| formula | space group | system | functional | result |
|---|---|---|---|---|
| corundum (Al₂O₃) | - | calcium substitutional on aluminum, defect charge 0, electron spin 1/2, point symmetry ~C1 | r2SCAN on HSE06 geometries | total aluminum spin population -0.01 electrons; total calcium spin population 0.01 electrons; total oxygen spin population 1.00 electrons |
| wurtzite AlN | P6₃mc | zinc substitutional on aluminum neighboring a titanium substitutional on aluminum, charge state +1, total spin 1/2, point group approx. Cs | DD-PBE0 on HSE06 geometries | total aluminum spin population 0.00 electrons; total nitrogen spin population 0.95 electrons; total titanium spin population 0.00 electrons; total zinc spin population 0.05 electrons |